Crystal, Symmetry, Case, Functional, Result, measured
Mo2W2Se5Te3, No. 156, -, rev-vdW-DF2, density 8.317 g/cm³; mean distance to the nearest neighbour 2.596 Å; lattice constant a 3.389 Å; lattice constant c 26.84 Å; mean distance from the Mo site to its 6 nearest neighbours 2.596 Å, -
fluorite-type CoSi2, -, uniaxial strain ε = -3% along [110], DFT-LDA, density 5.255 g/cm³; mean distance to the nearest neighbour 2.271 Å; shortest distance from Co to its first shell of neighbours 2.271 Å; longest distance from Co to its first shell of neighbours 2.286 Å; mean transverse strain 1.122 %, unstrained CoSi2 (Fm-3m): density = 4.9 g/cm³ (300 K)